## Sr3CaZrO6 [No. 167], ion: H, by: interstitial, directions: 1
r²SCAN (on a learned potential's structures, which DFT didn't relax again where its forces were small, with any size correction from that potential's own relaxations) results
migration barrier for interstitial H: 0.39 eV

## barium zinc tungstate [No. 225], ion: H, by: interstitial, directions: 1
r²SCAN (on a learned potential's structures, which DFT didn't relax again where its forces were small, with any size correction from that potential's own relaxations) results
migration barrier for interstitial H: 0.79 eV

## RbZnP3O9 [R32]
r²SCAN (on a learned potential's structures, which DFT didn't relax again where its forces were small, with any size correction from that potential's own relaxations) results
migration barrier for interstitial H: 0.80 eV

## scandium aluminate perovskite [No. 62], ion: H, by: interstitial, directions: 1
r²SCAN (on a learned potential's structures, which DFT didn't relax again where its forces were small, with any size correction from that potential's own relaxations) results
migration barrier for interstitial H: 0.54 eV